Computed values

## platinum, neutral H interstitial defect (H<sub>i</sub>), 27-atom supercell, referenced to the pure elements
SCAN results
remark: doubtful: it includes the strain energy of another functional's geometry
defect formation energy: 0.66 eV

## MoReS<sub>4</sub> in Pmma, no. 51, neutral Re-on-Mo antisite defect (Re<sub>Mo</sub>), 24-atom supercell, referenced to the pure elements
PBE+D3(BJ) results
defect formation energy: 1.57 eV

## H<sub>4</sub>PF in P6<sub>3</sub>mc, no. 186, neutral H monovacancy (V<sub>H</sub>) (next to 1 P), 36-atom supercell, referenced to the pure elements
PBEsol results
defect formation energy: 1.68 eV

## ZnAl2 in P-3m1, neutral C interstitial, 24-atom cell, Zn-rich
PBE results
remark: doubtful: it includes the strain energy of another functional's geometry
defect formation energy: 1.38 eV

## ZrSn<sub>3</sub>S<sub>8</sub> in R-3m, no. 166, neutral Zr interstitial (Zr<sub>i</sub>), 24-atom supercell, referenced to the pure elements
PET-MAD-S 1.6 (machine-learned potential) results
defect formation energy: -3.96 eV

## LiPtAl<sub>2</sub> in Fm-3m, no. 225, neutral Al-on-Li antisite defect (Al<sub>Li</sub>), 32-atom supercell, referenced to the pure elements
optB88-vdW results
remark: doubtful: it includes the strain energy of another functional's geometry
defect formation energy: 2.10 eV

## BaZrTe<sub>6</sub> in Amm2, no. 38, neutral Te monovacancy (V<sub>Te</sub>) (site 1 of 6), 32-atom supercell, referenced to the pure elements
PBE+D3(BJ) results
defect formation energy: 0.29 eV

## Ti<sub>5</sub>Al<sub>2</sub>C<sub>3</sub> MAX phase, neutral Al-on-Ti antisite defect (Al<sub>Ti</sub>) (site 3 of 3), 40-atom supercell, referenced to the pure elements
LDA results
defect formation energy: 1.78 eV

## rock-salt PbTe in Fm-3m, neutral Te-on-Pb antisite, 32-atom cell, Te-rich
PBE results
remark: doubtful: it includes the strain energy of another functional's geometry
defect formation energy: 0.88 eV

## TaWS<sub>3</sub>Se in P3m1, no. 156, neutral Se monovacancy (V<sub>Se</sub>), 24-atom supercell, referenced to the pure elements
r²SCAN+D3(BJ) results
defect formation energy: 3.36 eV

## K<sub>2</sub>PdC<sub>2</sub> in P-3m1, no. 164, neutral Pd monovacancy (V<sub>Pd</sub>), 30-atom supercell, referenced to the pure elements
vdW-DF-cx results
remark: doubtful: it includes the strain energy of another functional's geometry
defect formation energy: 1.32 eV

## tetragonal Fe2As in P4/nmm, neutral As vacancy, 24-atom cell, As-rich
BLYP results
remark: doubtful: it includes the strain energy of another functional's geometry
defect formation energy: 0.42 eV

## cubic perovskite rubidium calcium fluoride, neutral Rb monovacancy (V<sub>Rb</sub>), 40-atom supercell, referenced to the pure elements
PBEsol results
remark: doubtful: the cell's symmetry or starting geometry may have kept it from a lower structure
defect formation energy: 6.21 eV

## silica in P6<sub>3</sub>22, no. 182, neutral Li interstitial defect (Li<sub>i</sub>), 36-atom cell, O-rich growth conditions
SevenNet-0 (machine-learned potential) results
defect formation energy: -0.26 eV

## MnNiP in P-62m, no. 189, neutral P monovacancy (V<sub>P</sub>) (next to 3 Mn and 6 Ni), 27-atom supercell, referenced to the pure elements
PBEsol results
defect formation energy: 2.69 eV

## ZIS in I4<sub>1</sub>/amd, no. 141, neutral Zn-on-In antisite defect (Zn<sub>In</sub>), 28-atom supercell, referenced to the pure elements
PBEsol results
defect formation energy: 1.29 eV

## Bi6Te5Se in P3m1, neutral N interstitial, 36-atom cell, from the pure elements
r²SCAN+D3(BJ) results
remark: doubtful: it includes the strain energy of another functional's geometry
defect formation energy: 2.52 eV

## palladium, neutral H interstitial defect (H<sub>i</sub>), 27-atom supercell, referenced to the pure elements
r2SCAN results
remark: doubtful: it includes the strain energy of another functional's geometry
defect formation energy: 0.01 eV

## HfSSe in P3m1, neutral Se-on-S antisite, 27-atom cell, from the pure elements
SevenNet-0+D3(BJ) (machine-learned potential) results
defect formation energy: 0.52 eV

## SnIrO<sub>4</sub> in I4<sub>1</sub>md, no. 109, neutral O interstitial (O<sub>i</sub>), 24-atom supercell, referenced to the pure elements
MACE-MPA-0 (machine-learned potential) results
defect formation energy: 1.99 eV

## europium monoxide in Fm-3m, no. 225, neutral Eu monovacancy (V<sub>Eu</sub>), 32-atom cell, O-rich growth conditions
MACE-MPA-0 (machine-learned potential) results
defect formation energy: -4.00 eV

## Hf<sub>2</sub>GeSiO<sub>8</sub> in I-4, no. 82, neutral Hf monovacancy (V<sub>Hf</sub>) (site 1 of 2), 24-atom supercell, referenced to the pure elements
MACE-MPA-0 (machine-learned potential) results
defect formation energy: 16.48 eV

## Mg4SnPbO8 in F-43m, neutral O vacancy (next to 3 Mg and 1 Pb), 28-atom cell, from the pure elements
MACE-MPA-0 (machine-learned potential) results
defect formation energy: 2.16 eV

## YSi2TaO8 in I-4m2, neutral Si vacancy (site 1 of 2), 36-atom cell, from the pure elements
r2SCAN results
defect formation energy: 11.70 eV

## ZrTa2Nb3N6 in Cm, neutral N vacancy (next to 5 Nb and 1 Zr), 36-atom cell, from the pure elements
AM05 results
remark: doubtful: it includes the strain energy of another functional's geometry
defect formation energy: 3.17 eV

## Hf<sub>2</sub>Se<sub>3</sub>Te in P3m1, no. 156, neutral Se monovacancy (V<sub>Se</sub>) (site 3 of 3), 24-atom supercell, referenced to the pure elements
PBE+D3(BJ) results
defect formation energy: 4.03 eV

## c-boron nitride, neutral N interstitial (N<sub>i</sub>), 32-atom cell, B-rich growth conditions
r²SCAN+rVV10 results
defect formation energy: 11.96 eV

## HfTiTa<sub>2</sub>Si<sub>8</sub> in Pm, no. 6, neutral Ta-on-Si antisite defect (Ta<sub>Si</sub>) (site 3 of 8), 24-atom supercell, referenced to the pure elements
PET-OMat-S (machine-learned potential) results
defect formation energy: 1.47 eV

## Ba<sub>3</sub>HfSn<sub>2</sub>O<sub>9</sub> in P4/mmm, no. 123, neutral O monovacancy (V<sub>O</sub>) (site 4 of 4), 30-atom supercell, referenced to the pure elements
r2SCAN results
defect formation energy: 4.74 eV

## YRu<sub>2</sub>Si<sub>2</sub> in I4/mmm, no. 139, neutral Si monovacancy (V<sub>Si</sub>), 25-atom supercell, referenced to the pure elements
PET-MAD-S 1.6 (machine-learned potential) results
defect formation energy: 4.59 eV

## germanium in P-3m1, no. 164, neutral vacancy (V<sub>Ge</sub>), 36-atom supercell, referenced to the pure elements
WC results
remark: doubtful: it includes the strain energy of another functional's geometry
defect formation energy: 1.93 eV
observed: Ge (Fd-3m): vacancy formation energy 2 eV (quenching)

## LuRu<sub>2</sub>Si<sub>2</sub> in I4/mmm, no. 139, neutral Lu-on-Ru antisite defect (Lu<sub>Ru</sub>), 25-atom supercell, referenced to the pure elements
PBEsol results
remark: doubtful: it includes the strain energy of another functional's geometry
defect formation energy: 2.16 eV